Simulation summary

formula & method & result \\
\hline
ZnTe, doped with 10^17.25 cm⁻³ P, grown at 930 °C with anion share 0.75 and 10^0 bar of hydrogen, annealed at 400 °C & VASP (PBEsol with hybrid band edges) & log10 of the hole concentration in cm⁻³ 17.54; EA − EV 0.0447 eV; log₁₀ of the charge carried by compensating defects in e per cm³ 13.73; supersaturation (μ − μ_sat) -0.618 eV \\
Be-doped GaAs (10^19.65 cm⁻³) grown at 850 °C with an anion share of 0.5 & HSE (33% exact exchange) defect energies in mass action & log10 of the hole concentration in cm⁻³ 19.65; supersaturation (μ − μ_sat) -0.189 eV \\
as-grown Ge:Ga (Ga concentration 10^19.5 cm⁻³, growth at 900 °C) & VASP (PBEsol with hybrid band edges) & log10 of the hole concentration in cm⁻³ 19.50; EA − EV 0.00817 eV \\
zinc-doped GaP with a dopant concentration of 10^19.3 cm⁻³, annealed at 550 °C after growth at 720 °C, an anion share of 0.9 and a hydrogen partial pressure of 10^−1 bar & our DFT code (r2SCAN) & log10 of the hole concentration in cm⁻³ 19.30; EA − EV 0.0431 eV; log₁₀ of the charge carried by compensating defects in e per cm³ 16.52; supersaturation (μ − μ_sat) 0.0647 eV \\
4H-SiC, doped with 10^20.25 cm⁻³ Al, grown at 2100 °C with anion share 0.8 & VASP (PBEsol with hybrid band edges) & log10 of the hole concentration in cm⁻³ 17.75; EA − EV 0.354 eV; log₁₀ of the charge carried by compensating defects in e per cm³ 18.26; supersaturation (μ − μ_sat) 0.0338 eV \\
zinc-doped GaSb with a dopant concentration of 10^20.62 cm⁻³, annealed at 400 °C after growth at 700 °C, an anion share of 0.66 and a hydrogen partial pressure of 10^−1 bar & HSE (33% exact exchange) defect energies in mass action & log10 of the hole concentration in cm⁻³ 20.60 \\
Cd-doped GaSb (10^18.5 cm⁻³) grown at 520 °C with an anion share of 0.5 & VASP (PBEsol with hybrid band edges) & log10 of the hole concentration in cm⁻³ 18.51; log₁₀ of the charge carried by compensating defects in e per cm³ 14.09; supersaturation (μ − μ_sat) -0.322 eV \\
as-grown diamond (C) with 10^19 cm⁻³ B doping (growth temperature 1300 °C) & VASP (PBEsol) & log10 of the hole concentration in cm⁻³ 17.73; log₁₀ of the solubility C_sol in cm⁻³ 19.83; supersaturation (μ − μ_sat) -0.492 eV \\
germanium–silicon with 30% silicon content, grown at 900 °C and doped with gallium to 10^20.35 atoms/cm³ & HSE (25% exact exchange in Si, 33% in Ge) defect energies with mass action & log10 of the hole concentration in cm⁻³ 20.35 \\
GaSb–GaAs mixed crystal with 43% GaAs and Zn impurities at a density of 10^19.9 cm⁻³ (growth conditions: 500 °C, anion share 0.55) & VASP (PBEsol) & log10 of the hole concentration in cm⁻³ 19.90; log₁₀ of the charge carried by compensating defects in e per cm³ 12.3; log₁₀ of the solubility C_sol in cm⁻³ 20.52; supersaturation (μ − μ_sat) -0.309 eV \\
GaAs co-doped with 10^19 cm⁻³ Be and 10^20.7 cm⁻³ Sb and grown at 1000 °C with an anion share of 0.58 & our DFT code (r2SCAN) & log10 of the hole concentration in cm⁻³ 19.00; log₁₀ of the charge carried by compensating defects in e per cm³ 15.07; log₁₀ of the solubility C_sol in cm⁻³ 20.90; supersaturation (μ − μ_sat) -0.141 eV \\
400 °C-annealed InAs with a GaAs content of 47% and magnesium doping of 10^19.3 cm⁻³ (growth conditions: 500 °C, anion share 0.2, 10^−1 bar hydrogen) & VASP (PBEsol) & log10 of the hole concentration in cm⁻³ 19.29; log₁₀ of the charge carried by compensating defects in e per cm³ 17.1; supersaturation (μ − μ_sat) 0.120 eV \\
GaSb, doped with 10^18.95 cm⁻³ Be, grown at 600 °C with anion share 0.5 & VASP (PBEsol with hybrid band edges) & log10 of the hole concentration in cm⁻³ 18.96; EA − EV 0.0101 eV; log₁₀ of the charge carried by compensating defects in e per cm³ 15.09; supersaturation (μ − μ_sat) -0.301 eV \\
annealed Al-doped Ge (Al content 10^20 cm⁻³, growth temperature 900 °C, hydrogen pressure during growth 10^−1 bar, annealing temperature 300 °C) & our DFT code (r2SCAN) & log10 of the hole concentration in cm⁻³ 20.00; EA − EV 0.00709 eV; supersaturation (μ − μ_sat) -0.599 eV \\
Na-doped SnSe (10^18.56 cm⁻³) grown at 300 °C with an anion share of 1 & HSE (33% exact exchange) defect energies in mass action & log10 of the hole concentration in cm⁻³ 18.57; log₁₀ of the charge carried by compensating defects in e per cm³ 12.6; supersaturation (μ − μ_sat) -0.0458 eV \\
silicon–germanium with 8% germanium content, grown at 900 °C and doped with gallium to 10^20.16 atoms/cm³ and tin to 10^20.1 atoms/cm³ & VASP (PBEsol with hybrid band edges) & log10 of the hole concentration in cm⁻³ 20.16; supersaturation (μ − μ_sat) 0.272 eV \\